DFT results

Cu2Hf (P6/mmm, No. 191) | PBEsol | D(E) averaged from about 0.2 eV below to about 0.2 eV above E_F: 0.478 states/eV per atom | average Fermi velocity: 4.549 10⁵ m/s
fcc calcium, [111] axis strained by +3%, remaining dimensions unchanged | LDA | D(E) averaged from about 0.2 eV below to about 0.2 eV above E_F: 1.200 states/eV per atom | average Fermi velocity: 3.173 10⁵ m/s | orientationally averaged unscreened plasma frequency: 3.287 eV | Drude ħω_p (ab-plane component): 3.172 eV | free-carrier plasma energy in the c direction: 3.507 eV | direction-averaged resistivity scaling figure of merit (ρ_0λ): 13.34 10⁻¹⁶ Ω m²